Computed values

Within DFT (LDA), Zr<sub>4</sub>Ni<sub>7</sub>Ge<sub>6</sub> (#229) (remark: doubtful: it includes the strain energy of another functional's geometry) is found to have an energy of formation of -0.70 eV/atom. Within DFT (r2SCAN), CaIn<sub>2</sub>Te<sub>4</sub> (#97) is found to have an energy of formation of -0.80 eV/atom. Within DFT (LDA), BaSb2O6 (P-31m) (remark: doubtful: it includes the strain energy of another functional's geometry) is found to have an energy of formation of -2.22 eV/atom. Within hybrid DFT (HSE06), Cu<sub>13</sub>Co<sub>2</sub> (#12) (remark: doubtful: it includes the strain energy of another functional's geometry) is found to have an energy of formation of 0.02 eV/atom. Pd5Cu (P-62m) was studied in hybrid DFT (HSE06), where its energy of formation equals -0.04 eV/atom. Mg<sub>3</sub>HgZnS<sub>5</sub> (#160) was studied in hybrid DFT (HSE06), where its energy of formation equals -1.14 eV/atom. Within DFT (PBEsol), In<sub>2</sub>Ga<sub>5</sub>Sb<sub>7</sub> (#160) is found to have an energy of formation of -0.09 eV/atom. K2ZrI4Br2 (I4/m) was studied in DFT (LDA), where its energy of formation equals -1.66 eV/atom. NbMoN<sub>2</sub> (#187) was studied in r2SCAN+D3(BJ), where its energy of formation equals -0.90 eV/atom. Mg<sub>3</sub>Cu<sub>2</sub>Zn<sub>2</sub>P<sub>4</sub> (#164) was studied in AM05 (remark: doubtful: it includes the strain energy of another functional's geometry), where its energy of formation equals -0.34 eV/atom. Within r2SCAN+SOC, Au<sub>3</sub>Cu<sub>2</sub> (#166) is found to have an energy of formation of 0.04 eV/atom. Within DFT (PBEsol), Pb<sub>4</sub>MgSe<sub>2</sub>Te<sub>3</sub> (#107) is found to have an energy of formation of -0.50 eV/atom. Within DFT (PBEsol), Co2Cu2In2BiSb (P1) (P1 order with 67% unlike pairs) is found to have an energy of formation of 0.09 eV/atom. VFeCoGe (P4mm) was studied in RPA@PBEsol (remark: doubtful: it includes the strain energy of another functional's geometry), where its energy of formation equals -0.11 eV/atom. Within hybrid DFT (HSE06), In<sub>2</sub>Ga<sub>3</sub>Al<sub>2</sub>Sb<sub>7</sub> (#160) is found to have an energy of formation of -0.23 eV/atom. Ti3Pt3Ge2Si (Imm2) was studied in SevenNet-l3i5 (machine-learned potential), where its energy of formation equals -0.92 eV/atom. Within LAK, Co<sub>3</sub>BSn (#221) is found to have an energy of formation of 0.29 eV/atom. Within DFT (PBEsol), ordered Mo<sub>0.5</sub>W<sub>0.5</sub>O<sub>3</sub> (#99) is found to have an energy of formation of -2.10 eV/atom. Within vdW-DF, IrCo<sub>4</sub>Ni<sub>3</sub> (#156) (remark: doubtful: it includes the strain energy of another functional's geometry) is found to have an energy of formation of 0.07 eV/atom. Within r2SCAN+rVV10, In<sub>4</sub>B<sub>3</sub>P<sub>7</sub> (#44) (remark: doubtful: it includes the strain energy of another functional's geometry) is found to have an energy of formation of -0.11 eV/atom. Heusler HfCo<sub>2</sub>Sn (#225) was studied in DFT (LDA) (remark: doubtful: it includes the strain energy of another functional's geometry), where its energy of formation equals -0.42 eV/atom. GaPO<sub>4</sub> (#180) was studied in LAK (remark: doubtful: it includes the strain energy of another functional's geometry), where its energy of formation equals -2.36 eV/atom. When GaPO4 (trigonal, P3121) is measured, the formation enthalpy is -1413 kJ/mol. Within MACE-MPA-0 (machine-learned potential), Co<sub>2</sub>PtIr<sub>2</sub>Al<sub>3</sub> (#25) is found to have an energy of formation of -0.48 eV/atom. MgCd3Zn6S10 (Pm) was studied in PET-MAD-S 1.6+D3(BJ) (machine-learned potential), where its energy of formation equals -1.04 eV/atom.